With r2SCAN, we obtain for Mo2N7Sr5 in #2 an electronic permittivity of 5.32, a lowest optical vibration at Γ of 73 cm⁻¹, a highest vibration at Γ, with the longitudinal shift of 870 cm⁻¹, a lowest polar vibration of 73 cm⁻¹ and a static birefringence of 0.788.

With HSE06, on the structure from r²SCAN+U, we obtain for O9TiV3 in #9 an electronic permittivity of 4.65.

Calculations on Cu2ZnSiSe2S2 in Pmn21 with r2SCAN yield an electronic permittivity of 7.34, a lowest optical vibration at Γ of 50 cm⁻¹, a highest vibration at Γ, with the longitudinal shift of 487 cm⁻¹ and a mean frequency of the polar vibrations of 167 cm⁻¹.

With r2SCAN, we obtain for NaErF4 in I41/amd an electronic permittivity of 2.18, a lowest optical vibration at Γ of 25 cm⁻¹ and a highest vibration at Γ, with the longitudinal shift of 483 cm⁻¹.

With HSE06, we obtain for Rb2WO4 in C2/m an electronic permittivity of 2.44, a lowest optical vibration at Γ of 31 cm⁻¹ and a highest vibration at Γ, with the longitudinal shift of 958 cm⁻¹.

Calculations on MnS4Zn3 in #156 with HSE06, on the structure from r²SCAN+rVV10 yield an electronic permittivity of 5.13.

Calculations on PbLa2Br2 in P-3m1 with HSEsol yield an electronic permittivity of 11.10, a lowest optical vibration of 66 cm⁻¹ and a top vibration frequency of 154.1 cm⁻¹.

With r2SCAN, we obtain for AlS6Sm3 in #36 an electronic permittivity of 5.76, a lowest optical vibration at Γ of 69 cm⁻¹, a highest vibration at Γ, with the longitudinal shift of 474 cm⁻¹ and a mean frequency of the polar vibrations of 176 cm⁻¹.

With r2SCAN, we obtain for Ca2N2Zn in #139 an electronic permittivity of 5.73, a lowest optical vibration at Γ of 163 cm⁻¹, a highest vibration at Γ, with the longitudinal shift of 793 cm⁻¹ and a mean frequency of the polar vibrations of 255 cm⁻¹.

With HSEsol, we obtain for cubic K2O3Sn2 an electronic permittivity of 4.49, a lowest optical vibration at Γ of 81 cm⁻¹ and a highest vibration at Γ, with the longitudinal shift of 726 cm⁻¹.

Calculations on O4Sc2Sr in #63 with r2SCAN yield an electronic permittivity of 4.20, a lowest optical vibration at Γ of 97 cm⁻¹ and a highest vibration at Γ, with the longitudinal shift of 704 cm⁻¹.

Calculations on Li2SnTeO6 in Pnn2 with HSE06 yield an electronic permittivity of 3.37, a lowest optical vibration at Γ of 70 cm⁻¹ and a highest vibration at Γ, with the longitudinal shift of 808 cm⁻¹.

Calculations on Al2MnO4 spinel with HSE06, on the structure from r²SCAN+U yield an electronic permittivity of 3.25.

With r2SCAN, we obtain for HfO6Si2 in #15 an electronic permittivity of 2.93, a lowest optical vibration at Γ of 95 cm⁻¹ and a highest vibration at Γ, with the longitudinal shift of 1195 cm⁻¹.

With r2SCAN, we obtain for Nb2O41Sb24 in #16 an electronic permittivity of 5.53, a lowest optical vibration at Γ of -142 cm⁻¹ and a highest vibration at Γ, with the longitudinal shift of 806 cm⁻¹.

Calculations on Li2CaSiO4 in I-42m with r2SCAN yield an electronic permittivity of 2.90, a lowest optical vibration at Γ of 192 cm⁻¹, a highest vibration at Γ, with the longitudinal shift of 1002 cm⁻¹ and a mean frequency of the polar vibrations of 251 cm⁻¹.

With HSEsol, we obtain for NaSmS2 in R-3m an electronic permittivity of 4.86, a lowest optical vibration at Γ of 118 cm⁻¹ and a highest vibration at Γ, with the longitudinal shift of 314 cm⁻¹.

Calculations on BeCd3Te4 in #121 with r²SCAN0 yield an electronic permittivity of 6.62, a lowest optical vibration at Γ of 45 cm⁻¹ and a highest vibration at Γ, with the longitudinal shift of 434 cm⁻¹.

Calculations on O7Si2Ti2 in #12 with HSE06, on the structure from r²SCAN yield an electronic permittivity of 3.39.

Calculations on CaTe4Y2 in #12 with HSE06 yield an electronic permittivity of 6.64, a lowest optical vibration at Γ of 60 cm⁻¹ and a highest vibration at Γ, with the longitudinal shift of 214 cm⁻¹.

With HSE06, on the structure from r²SCAN+U, we obtain for double perovskite Ba2NiMoO6 in Fm-3m an electronic permittivity of 4.87.

Calculations on Ga5GeLa3O14 in #143 with r2SCAN yield an electronic permittivity of 3.81, a lowest optical vibration at Γ of 36 cm⁻¹, a highest vibration at Γ, with the longitudinal shift of 772 cm⁻¹ and a mean frequency of the polar vibrations of 49 cm⁻¹.

Calculations on MgN2Ti in #166 with r2SCAN yield an electronic permittivity of 9.99, a lowest optical vibration at Γ of -51 cm⁻¹ and a highest vibration at Γ, with the longitudinal shift of 710 cm⁻¹.

Calculations on AlCuSSe in #24 with r²SCANh yield an electronic permittivity of 5.96, a lowest optical vibration at Γ of 67 cm⁻¹ and a highest vibration at Γ, with the longitudinal shift of 463 cm⁻¹.